First-principles data

When a C atom (in C4H10NSi; bonded to 2 H, N and C; one of 2 alike) of reacted SiH3(NEt2) (split into C4H10NSi (on Ru) and 3 × H (on Ru)) on bare Ru(0001) (coverage 0.99 per nm²) is calculated with RPBE ΔSCF on r2SCAN+rVV10 geometries (remark: not checked against measurements; other products may be lower), the core-level C 1s binding-energy shift (relative to C bonded to 2 H, N and C in gaseous SiH3(NEt2), after adding the adsorbate-free surface's work function) is -1.10 eV.
When a C atom (in a molecule with no bond to the surface; bonded to 3 H and C; one of 2 alike) of intact adsorbed acetylacetone (enol) on (101)-oriented α-cristobalite SiO2 with a single-silanol surface concentration of 4.9 × 10¹⁴ cm⁻² (coverage 0.61 per nm²) is calculated with PBEsol ΔSCF on r2SCAN+rVV10 geometries (remark: not checked against measurements), the C 1s BE shift from Hacac vapor (reference atom: C bonded to 3 H and C, heavy-neighbor distance 1.50 Å) is -0.08 eV.